Computed values

We ran DFT-PBE on TiSi(0 1 0) surface in Cmmm (film thickness 16.5 Å) and found that its DOS near E_F (about ±0.2 eV) is 0.638 states/eV per atom.

We ran PBE+D3(BJ) on a sheet of TiSnS2Se2 in C2/m (2 layers) and found that its DOS near E_F (about ±0.2 eV) is 0.237 states/eV per atom.

We ran MS2 on RhIr(1 1 0) surface in Pmmm (film thickness 4.4 Å) and found that its DOS near E_F (about ±0.2 eV) is 1.569 states/eV per atom.

We ran DFT-PBEsol on LaSbTe(1 0 0) surface in P4/nmm (film thickness 6.6 Å) (remark: doubtful) and found that its DOS near E_F (about ±0.2 eV) is 0.910 states/eV per atom.

When Ir₂TaZrSi₂(1 0 0) surface in Pmn2₁ (film thickness 3.9 Å) is calculated with DFT (LDA), the DOS near E_F (about ±0.2 eV) is 0.672 states/eV per atom.

We ran DFT-PBE on Ge3C in P3m1 and found that its DOS near E_F (about ±0.2 eV) is 0.178 states/eV per atom and its mean Fermi velocity ⟨v_F⟩ is 4.304 10⁵ m/s.

When 2H-TaS2 in P63/mmc is calculated with optB86b-vdW, the DOS near E_F (about ±0.2 eV) is 0.750 states/eV per atom.

We ran DFT-PBE on NbTiSi₂ in Immm and found that its DOS near E_F (about ±0.2 eV) is 0.482 states/eV per atom and its mean Fermi velocity ⟨v_F⟩ is 5.372 10⁵ m/s.